PBE+D3(BJ) gives a free-standing 2D crystal of In₂TeSe [R3m, No. 160] (thickness 1 layer) a calculated min. direct gap of 1.141 eV.
PBEsol gives AlZnScO₄ [R3m, No. 160] a calculated min. direct gap of 3.167 eV.